Relaxed structures from a DFT study of a free-standing (101) film of 6 cation layers cut from anatase (I41/amd) TiO2; 2×1 cell, bare, doped with 2 N for O and 1 O vacancy per 39 Å² cell

They can include metastable forms, forms that only their symmetry keeps from distorting, and reference structures, such as a clean host or a free molecule. Many lattices were held, and may come from another functional. Learned potentials proposed many of the starting structures, and made any amorphous part.

A film (2 N, 45 O and 24 Ti atoms), relaxed in r2SCAN+rVV10:
71
Lattice="7.5494 0 0 1.8873 5.1251 0 0 0 33.9" pbc="T T F"
O 3.789 3.153 6.996
O 7.565 3.153 6.995
O 3.789 0.141 7.644
O 7.564 0.141 7.644
Ti 3.789 4.753 7.859
Ti 7.563 4.753 7.855
O 1.902 1.591 8.401
O 5.676 1.592 8.4
Ti 3.789 1.976 8.412
Ti 7.564 1.974 8.413
O 3.79 3.817 9.365
O 7.563 3.819 9.364
O 3.791 1.572 10.454
O 7.564 1.572 10.453
Ti 3.791 3.321 11.296
Ti 7.563 3.321 11.286
O 1.902 3.728 11.376
O 5.678 3.728 11.377
O 1.903 0.095 11.927
O 5.677 0.096 11.929
Ti 3.79 0.468 12.019
Ti 7.564 0.46 12.024
O 3.789 2.281 12.837
O 7.566 2.283 12.833
O 3.786 0.094 13.975
O 7.567 0.096 13.973
Ti 7.561 1.9 14.738
Ti 3.793 1.896 14.764
O 1.902 2.285 14.873
O 5.677 2.286 14.867
O 3.791 3.764 15.445
O 7.563 3.768 15.43
Ti 1.901 4.126 15.569
Ti 5.678 4.146 15.556
O 3.795 0.84 16.332
O 7.559 0.85 16.324
O 1.892 3.799 17.484
O 5.686 3.791 17.49
Ti 7.557 0.506 18.204
Ti 3.795 0.487 18.266
O 1.9 0.886 18.358
O 5.679 0.869 18.386
O 3.794 2.346 18.94
O 7.56 2.352 18.967
Ti 1.904 2.696 19.106
Ti 5.674 2.743 19.078
O 1.941 4.57 19.811
O 5.642 4.557 19.844
O 1.935 2.399 21.005
O 5.646 2.392 21.008
Ti 1.897 4.255 21.651
Ti 5.703 4.211 21.814
O 7.561 4.634 21.8
O 3.791 4.581 21.957
O 7.56 0.949 22.444
O 3.796 0.94 22.521
Ti 5.686 1.365 22.573
Ti 1.896 1.272 22.683
O 1.753 3.221 23.296
O 5.795 3.121 23.369
O 5.7 0.886 24.535
N 1.879 1.075 24.661
Ti 1.844 2.913 25.047
N 3.787 3.217 25.234
Ti 5.665 2.746 25.446
O 7.551 3.19 25.546
Ti 3.776 4.857 25.965
Ti 7.549 5.114 26.084
O 1.891 4.631 26.358
O 5.649 4.595 26.381
O 5.602 1.617 26.905

A film (2 N, 45 O and 24 Ti atoms), relaxed in r2SCAN+rVV10:
71
Lattice="7.5494 0 0 1.8873 5.1251 0 0 0 34" pbc="T T F"
O 3.75 3.204 7.016
O 7.524 3.203 7.018
O 3.749 0.191 7.665
O 7.524 0.191 7.666
Ti 3.748 4.804 7.877
Ti 7.524 4.802 7.879
O 1.862 1.641 8.421
O 5.637 1.641 8.422
Ti 3.75 2.024 8.432
Ti 7.524 2.025 8.436
O 3.748 3.869 9.385
O 7.525 3.869 9.386
O 3.749 1.623 10.472
O 7.526 1.623 10.476
Ti 3.749 3.378 11.308
Ti 7.527 3.369 11.315
O 1.863 3.779 11.399
O 5.637 3.78 11.394
O 1.863 0.147 11.948
O 5.638 0.148 11.946
Ti 3.752 0.514 12.033
Ti 7.523 0.516 12.049
O 3.752 2.333 12.852
O 7.524 2.334 12.858
O 3.754 0.147 13.99
O 7.522 0.147 13.997
Ti 7.53 1.94 14.784
Ti 3.745 1.96 14.759
O 1.864 2.339 14.888
O 5.638 2.338 14.89
O 3.75 3.818 15.448
O 7.527 3.817 15.467
Ti 1.863 4.193 15.599
Ti 5.641 4.185 15.563
O 3.742 0.9 16.343
O 7.535 0.895 16.351
O 1.878 3.846 17.514
O 5.625 3.847 17.498
Ti 3.738 0.573 18.226
Ti 7.535 0.521 18.287
O 1.867 0.916 18.416
O 5.637 0.939 18.364
O 3.751 2.4 18.986
O 7.528 2.401 18.958
Ti 5.651 2.76 19.061
Ti 1.855 2.783 19.152
O 5.684 4.61 19.831
O 1.823 4.62 19.865
O 5.668 2.427 21.018
O 1.836 2.458 21.031
Ti 5.598 4.336 21.675
Ti 1.89 4.209 21.834
O 3.744 4.683 21.814
O 7.53 4.63 21.967
O 3.763 0.982 22.473
O 7.514 1.002 22.547
Ti 5.669 1.347 22.554
Ti 1.871 1.373 22.74
O 5.47 3.25 23.318
O 2.009 3.18 23.41
N 1.874 0.874 24.585
O 5.624 1.093 24.667
Ti 5.577 2.958 25.069
N 7.516 3.184 25.225
Ti 1.895 2.655 25.475
O 3.774 3.127 25.655
Ti 7.55 4.817 25.927
Ti 3.708 5.108 26.153
O 5.686 4.611 26.313
O 1.8 4.61 26.423
O 1.809 1.606 26.984

A film (2 N, 45 O and 24 Ti atoms), relaxed in r2SCAN+rVV10:
71
Lattice="7.5494 0 0 1.8873 5.1251 0 0 0 33.9" pbc="T T F"
O 3.771 3.114 6.991
O 7.544 3.115 6.992
O 3.77 0.102 7.64
O 7.544 0.102 7.64
Ti 3.769 4.715 7.851
Ti 7.545 4.715 7.855
O 1.882 1.553 8.395
O 5.657 1.552 8.398
Ti 3.77 1.935 8.408
Ti 7.545 1.937 8.409
O 3.769 3.781 9.359
O 7.546 3.779 9.361
O 3.77 1.534 10.448
O 7.546 1.533 10.45
Ti 3.769 3.285 11.281
Ti 7.547 3.281 11.291
O 1.884 3.689 11.373
O 5.657 3.69 11.37
O 1.882 0.057 11.924
O 5.658 0.057 11.922
Ti 3.771 0.422 12.016
Ti 7.545 0.428 12.018
O 3.772 2.245 12.828
O 7.543 2.243 12.833
O 3.773 0.057 13.967
O 7.542 0.056 13.972
Ti 3.766 1.865 14.731
Ti 7.549 1.854 14.76
O 1.883 2.248 14.862
O 5.657 2.247 14.867
O 3.768 3.729 15.426
O 7.546 3.726 15.441
Ti 1.883 4.105 15.561
Ti 5.657 4.088 15.558
O 3.763 0.812 16.317
O 7.552 0.803 16.329
O 1.891 3.754 17.49
O 5.648 3.762 17.477
Ti 3.76 0.478 18.195
Ti 7.552 0.443 18.263
O 5.657 0.852 18.348
O 1.884 0.831 18.384
O 7.549 2.309 18.941
O 3.766 2.316 18.96
Ti 1.877 2.703 19.096
Ti 5.662 2.663 19.082
O 1.847 4.521 19.843
O 5.699 4.537 19.801
O 1.857 2.358 21.014
O 5.684 2.369 20.997
Ti 5.639 4.236 21.636
Ti 1.911 4.155 21.815
O 3.767 4.585 21.804
O 7.547 4.548 21.946
O 3.768 0.918 22.431
O 7.551 0.91 22.491
Ti 5.665 1.241 22.625
Ti 1.889 1.32 22.62
O 5.536 3.193 23.291
O 1.987 3.081 23.382
O 1.882 0.793 24.51
N 5.662 1.015 24.632
Ti 5.602 2.849 25.023
O 7.553 3.111 25.17
Ti 1.951 2.724 25.503
O 3.792 3.06 25.499
Ti 7.57 4.788 25.892
Ti 3.714 5.04 26.08
O 5.694 4.469 26.315
N 1.838 4.49 26.361
O 1.869 1.537 26.909

A film (2 N, 45 O and 24 Ti atoms), relaxed in r2SCAN+rVV10:
71
Lattice="7.5494 0 0 1.8873 5.1251 0 0 0 33.9" pbc="T T F"
O 3.778 3.139 6.994
O 7.556 3.139 6.993
O 3.779 0.127 7.641
O 7.554 0.126 7.643
Ti 3.78 4.739 7.857
Ti 7.554 4.739 7.855
O 1.892 1.577 8.4
O 5.667 1.577 8.396
Ti 3.78 1.961 8.41
Ti 7.555 1.96 8.409
O 3.782 3.802 9.363
O 7.551 3.804 9.362
O 7.551 1.557 10.448
O 3.782 1.557 10.452
Ti 3.779 3.306 11.294
Ti 7.553 3.309 11.289
O 1.891 3.715 11.369
O 5.666 3.712 11.378
O 1.891 0.082 11.919
O 5.666 0.081 11.928
Ti 3.778 0.453 12.017
Ti 7.554 0.45 12.011
O 3.772 2.267 12.836
O 7.559 2.265 12.829
O 3.769 0.078 13.97
O 7.562 0.077 13.966
Ti 7.552 1.884 14.747
Ti 3.778 1.876 14.763
O 1.892 2.265 14.877
O 5.663 2.27 14.854
O 3.777 3.747 15.447
O 7.553 3.751 15.415
Ti 1.889 4.126 15.547
Ti 5.666 4.121 15.547
O 3.796 0.812 16.33
O 7.529 0.834 16.319
O 1.87 3.791 17.479
O 5.688 3.751 17.475
Ti 7.559 0.492 18.234
Ti 3.759 0.432 18.253
O 1.892 0.886 18.306
O 5.657 0.792 18.42
O 3.775 2.304 18.895
O 7.554 2.338 18.956
Ti 1.906 2.717 19.052
Ti 5.644 2.671 19.059
O 5.488 4.476 19.839
O 2.049 4.57 19.816
O 5.634 2.253 20.957
O 1.962 2.434 20.966
Ti 1.763 4.272 21.706
Ti 5.811 4.088 21.751
N 7.55 4.517 21.867
O 7.83 0.815 22.341
N 3.603 0.725 22.42
Ti 5.408 1.255 22.527
Ti 1.952 1.586 22.647
O 5.463 3.074 23.343
O 2.08 3.265 23.383
O 5.797 0.898 24.424
O 1.84 0.983 24.542
Ti 5.689 2.794 25.335
O 7.578 3.178 25.357
Ti 1.919 2.788 25.504
O 3.788 3.173 25.502
Ti 1.904 0.008 26.021
Ti 5.698 0.015 25.956
O 5.693 4.635 26.119
O 1.9 4.61 26.272
O 5.672 1.629 26.776
O 1.914 1.606 26.907

A film (2 N, 45 O and 24 Ti atoms), relaxed in r2SCAN+rVV10:
71
Lattice="7.5494 0 0 1.8873 5.1251 0 0 0 33.9" pbc="T T F"
O 3.755 3.13 6.996
O 7.526 3.13 6.996
O 3.753 0.116 7.646
O 7.528 0.116 7.644
Ti 3.753 4.729 7.859
Ti 7.528 4.729 7.861
O 1.865 1.567 8.398
O 5.641 1.567 8.403
Ti 3.753 1.951 8.412
Ti 7.528 1.952 8.411
O 3.75 3.793 9.366
O 7.53 3.791 9.366
O 3.749 1.545 10.451
O 7.531 1.545 10.454
Ti 3.752 3.294 11.293
Ti 7.527 3.292 11.298
O 1.866 3.698 11.382
O 5.64 3.7 11.373
O 1.865 0.067 11.933
O 5.64 0.068 11.919
Ti 3.754 0.437 12.014
Ti 7.527 0.439 12.018
O 3.76 2.249 12.832
O 7.521 2.252 12.84
O 3.767 0.059 13.97
O 7.514 0.06 13.971
Ti 3.754 1.861 14.751
Ti 7.529 1.857 14.766
O 5.643 2.244 14.886
O 1.865 2.25 14.856
O 3.754 3.733 15.407
O 7.528 3.726 15.459
Ti 1.87 4.103 15.546
Ti 5.638 4.105 15.552
O 3.728 0.814 16.326
O 7.559 0.789 16.329
O 1.906 3.731 17.481
O 5.597 3.767 17.478
Ti 3.765 0.462 18.24
Ti 7.52 0.412 18.253
O 5.645 0.859 18.295
O 1.867 0.77 18.446
O 7.532 2.291 18.862
O 3.754 2.305 18.988
Ti 1.846 2.655 19.065
Ti 5.661 2.682 19.05
O 1.698 4.476 19.843
O 5.84 4.52 19.81
O 1.749 2.283 20.975
O 5.743 2.357 20.956
Ti 5.525 4.227 21.694
Ti 2.014 4.09 21.756
N 3.763 4.509 21.809
O 7.234 0.625 22.41
N 3.866 0.858 22.382
Ti 2.006 1.236 22.526
Ti 5.637 1.541 22.639
O 1.78 3.05 23.355
O 5.779 3.205 23.382
O 1.803 0.842 24.439
O 5.612 0.924 24.539
Ti 1.842 2.732 25.355
O 3.745 3.111 25.386
Ti 5.629 2.737 25.499
O 7.51 3.124 25.485
Ti 3.725 5.076 25.971
Ti 7.51 5.083 26.023
O 1.853 4.558 26.18
O 5.617 4.57 26.236
O 1.864 1.561 26.794
O 5.627 1.559 26.904

A film (2 N, 45 O and 24 Ti atoms), relaxed in r2SCAN+rVV10:
71
Lattice="7.5494 0 0 1.8873 5.1251 0 0 0 33.8" pbc="T T F"
O 3.819 3.154 7.003
O 7.592 3.155 7.004
O 3.818 0.14 7.655
O 7.592 0.14 7.652
Ti 3.817 4.753 7.867
Ti 7.592 4.754 7.869
O 1.93 1.592 8.406
O 5.705 1.591 8.408
Ti 3.818 1.975 8.419
Ti 7.593 1.975 8.418
O 3.815 3.817 9.372
O 7.594 3.814 9.374
O 3.817 1.569 10.457
O 7.592 1.567 10.461
Ti 3.817 3.316 11.3
Ti 7.592 3.318 11.303
O 1.929 3.722 11.386
O 5.705 3.724 11.38
O 1.929 0.092 11.931
O 5.705 0.09 11.934
Ti 3.816 0.46 12.023
Ti 7.592 0.462 12.021
O 3.82 2.276 12.841
O 7.59 2.273 12.844
O 0.045 0.086 13.985
O 3.814 0.084 13.969
Ti 3.816 1.882 14.762
Ti 7.595 1.887 14.766
O 1.93 2.28 14.871
O 5.706 2.264 14.881
O 3.815 3.75 15.45
O 7.594 3.759 15.429
Ti 1.931 4.131 15.558
Ti 5.704 4.125 15.553
O 3.798 0.825 16.322
O 7.619 0.832 16.348
O 1.896 3.774 17.502
O 5.729 3.778 17.466
Ti 3.822 0.434 18.238
Ti 7.593 0.468 18.26
O 5.71 0.84 18.348
O 1.932 0.816 18.42
O 3.807 2.344 18.824
O 7.602 2.297 19.02
Ti 1.949 2.691 19.066
Ti 5.687 2.667 19.07
O 5.763 4.518 19.83
O 1.905 4.524 19.871
N 5.464 2.26 20.996
O 2.146 2.381 21.006
Ti 5.671 3.933 21.683
Ti 1.939 4.249 21.777
O 3.963 4.732 21.923
O 7.515 4.607 21.951
N 7.604 0.987 22.469
Ti 1.792 1.387 22.546
Ti 5.83 1.291 22.586
O 5.717 3.085 23.417
O 1.954 3.175 23.36
O 2.207 0.911 24.399
O 5.379 0.852 24.44
Ti 5.687 2.719 25.39
Ti 1.943 2.786 25.355
O 7.588 3.103 25.395
O 3.824 3.139 25.458
Ti 3.861 5.112 25.917
Ti 7.54 5.057 25.94
O 1.934 4.633 26.005
O 5.698 4.526 26.254
O 5.772 1.518 26.797
O 1.882 1.573 26.768

A film (2 N, 45 O and 24 Ti atoms), relaxed in r2SCAN+rVV10:
71
Lattice="7.5494 0 0 1.8873 5.1251 0 0 0 33.9" pbc="T T F"
O 3.778 3.107 7.017
O 7.545 3.108 7.01
O 3.774 0.095 7.667
O 7.548 0.097 7.656
Ti 3.773 4.707 7.879
Ti 7.549 4.709 7.871
O 1.887 1.546 8.415
O 5.662 1.545 8.424
Ti 3.774 1.93 8.435
Ti 7.549 1.93 8.427
O 3.765 3.775 9.387
O 7.558 3.772 9.377
O 3.768 1.53 10.474
O 7.558 1.527 10.471
Ti 3.776 3.277 11.318
Ti 7.55 3.282 11.302
O 1.889 3.683 11.409
O 5.661 3.691 11.379
O 5.664 0.054 11.934
O 1.887 0.052 11.962
Ti 3.777 0.421 12.039
Ti 7.548 0.426 12.04
O 7.522 2.251 12.847
O 3.799 2.23 12.859
O 3.791 0.036 13.994
O 7.535 0.078 13.997
Ti 3.753 1.824 14.78
Ti 7.557 1.886 14.764
O 1.89 2.292 14.821
O 5.654 2.192 14.948
O 3.772 3.704 15.427
O 7.55 3.744 15.47
Ti 1.904 4.117 15.573
Ti 5.641 4.064 15.582
O 7.714 0.854 16.339
O 3.589 0.756 16.359
O 5.647 3.661 17.489
O 1.94 3.843 17.489
Ti 7.415 0.556 18.218
Ti 3.917 0.382 18.25
N 5.654 0.808 18.409
N 3.594 2.14 18.938
O 7.83 2.215 18.873
Ti 5.398 2.66 19.081
Ti 1.945 2.983 19.189
O 5.406 4.525 19.845
O 2.09 4.695 19.885
O 5.747 2.409 20.99
O 1.829 2.486 21.088
Ti 5.66 4.258 21.767
O 7.543 4.647 21.835
Ti 1.892 4.261 21.917
O 3.775 4.622 22.013
O 3.772 1.009 22.423
O 7.546 0.986 22.546
Ti 5.657 1.413 22.549
Ti 1.886 1.396 22.592
O 5.664 3.151 23.371
O 1.87 3.175 23.452
O 1.919 0.93 24.518
O 5.627 0.905 24.484
Ti 5.654 2.755 25.423
Ti 1.882 2.766 25.482
O 3.771 3.149 25.465
O 7.541 3.138 25.465
Ti 3.779 5.107 26.017
Ti 7.537 5.107 25.998
O 1.882 4.601 26.222
O 5.658 4.588 26.221
O 5.656 1.586 26.848
O 1.88 1.578 26.89

A film (2 N, 45 O and 24 Ti atoms), relaxed in r2SCAN+rVV10:
71
Lattice="7.5494 0 0 1.8873 5.1251 0 0 0 34.2" pbc="T T F"
O 3.775 3.215 7.003
O 7.542 3.204 7.025
O 3.773 0.186 7.672
O 7.543 0.186 7.677
Ti 3.768 4.807 7.89
Ti 7.548 4.798 7.897
O 1.883 1.642 8.411
O 5.659 1.642 8.418
Ti 3.772 2.03 8.402
Ti 7.544 2.025 8.438
O 3.759 3.857 9.385
O 7.557 3.851 9.399
O 3.771 1.61 10.434
O 7.543 1.595 10.488
Ti 7.545 3.325 11.334
Ti 3.766 3.366 11.337
O 1.878 3.743 11.423
O 5.66 3.755 11.375
O 1.879 0.124 11.924
O 5.66 0.124 11.948
Ti 3.78 0.521 11.937
Ti 7.538 0.488 12.066
O 3.775 2.281 12.843
O 7.539 2.284 12.879
O 3.738 0.064 13.89
O 7.569 0.063 14.039
Ti 3.765 1.886 14.848
Ti 7.542 1.871 14.832
O 5.658 2.23 14.871
O 1.878 2.313 14.901
Ti 5.653 4.19 15.344
O 3.787 3.686 15.619
O 7.524 3.727 15.575
Ti 1.868 4.14 15.654
N 3.757 0.666 16.347
O 7.556 0.843 16.387
O 1.861 3.844 17.616
Ti 3.742 0.797 18.203
Ti 7.58 0.568 18.375
O 1.858 1.015 18.423
O 5.683 1.086 18.399
O 5.703 4.365 19.139
O 3.77 2.448 19.169
O 7.554 2.393 19.242
Ti 1.849 2.898 19.255
Ti 5.69 2.633 19.511
N 1.848 4.679 20.031
O 1.914 2.431 21.236
O 5.638 2.553 21.377
Ti 1.906 4.293 21.822
O 3.799 4.612 22.101
O 7.487 4.657 22.124
Ti 5.59 4.218 22.406
O 7.529 1 22.71
O 3.761 0.997 22.825
Ti 1.866 1.482 22.828
Ti 5.684 1.286 22.883
O 1.848 3.09 23.707
O 5.632 3.146 23.821
O 1.855 0.795 24.746
O 5.661 0.845 24.782
Ti 1.864 2.652 25.682
Ti 5.625 2.66 25.846
O 3.749 3.017 25.795
O 7.518 3.032 25.79
Ti 3.739 5.018 26.268
Ti 7.539 4.981 26.279
O 1.856 4.492 26.47
O 5.64 4.494 26.524
O 1.85 1.469 27.127
O 5.637 1.43 27.197

A film (2 N, 45 O and 24 Ti atoms), relaxed in r2SCAN+rVV10:
71
Lattice="7.5494 0 0 1.8873 5.1251 0 0 0 33.8" pbc="T T F"
O 3.74 3.137 6.99
O 7.562 3.124 6.99
O 3.761 0.123 7.611
O 7.545 0.109 7.674
Ti 7.534 4.727 7.842
Ti 3.775 4.731 7.866
O 1.881 1.566 8.421
O 5.65 1.569 8.365
Ti 7.535 1.949 8.414
Ti 3.768 1.955 8.396
O 3.833 3.775 9.363
O 7.484 3.809 9.355
O 7.51 1.574 10.442
O 3.785 1.526 10.456
Ti 3.749 3.262 11.291
Ti 7.558 3.308 11.279
O 1.887 3.754 11.256
O 5.654 3.63 11.476
O 1.884 0.038 11.888
O 5.649 0.087 11.918
Ti 3.755 0.402 12.016
Ti 7.561 0.438 12.005
O 3.55 2.227 12.849
O 7.81 2.284 12.816
O 7.523 0.089 13.901
O 3.752 0.02 13.961
Ti 3.914 1.837 14.729
Ti 7.424 1.936 14.691
N 5.652 2.224 14.839
O 3.628 3.605 15.373
O 7.628 3.723 15.351
Ti 5.654 4.087 15.541
Ti 1.922 4.405 15.647
O 3.569 0.836 16.293
N 7.792 0.959 16.305
O 5.692 3.82 17.439
O 1.829 3.827 17.482
Ti 3.762 0.536 18.24
Ti 7.575 0.564 18.243
O 5.658 0.925 18.291
O 1.903 0.88 18.481
O 3.778 2.408 18.888
O 7.549 2.385 18.963
Ti 5.666 2.765 19.04
Ti 1.889 2.799 19.069
O 5.698 4.568 19.81
O 1.874 4.563 19.851
O 1.912 2.382 20.981
O 5.641 2.376 20.953
Ti 1.895 4.2 21.789
Ti 5.667 4.194 21.778
O 3.783 4.569 21.868
O 7.554 4.561 21.884
O 3.781 0.926 22.432
O 7.554 0.94 22.423
Ti 1.895 1.342 22.516
Ti 5.666 1.338 22.506
O 5.666 3.087 23.34
O 1.897 3.088 23.36
O 1.891 0.838 24.441
O 5.67 0.844 24.435
Ti 1.894 2.683 25.392
Ti 5.669 2.682 25.389
O 3.782 3.065 25.407
O 7.555 3.067 25.402
Ti 3.781 5.03 25.948
Ti 7.556 5.03 25.94
O 1.893 4.517 26.159
O 5.669 4.519 26.153
O 1.893 1.503 26.81
O 5.67 1.504 26.804
